Crystal  Case  Functional  Remark  Quadrupole interaction constant C_Q of the ⁷¹Ga nucleus [MHz]
am-Ga2O3  Ga atom (bonded to 5 O; 3.72 Å from the defect) at an O vacancy (charge +2; the missing O was bonded to 2 Ga; nearest metals Ga at 2.5 Å, Ga at 2.9 Å, Ga at 3.2 Å, Ga at 3.4 Å and Ga at 3.6 Å)  HSE06 on r²SCAN geometries  such values missed their lab check; a learned potential made the glass; includes a lasting rearrangement of the glass; the sign means little, as η is near 1  -19.6